Pd6SnGeSi (P-6); MACE-MPA-0 (machine-learned potential); heat of formation: -0.59 eV atom⁻¹
Sc2InN3 (P-3m1); PBEsol; heat of formation: -1.54 eV atom⁻¹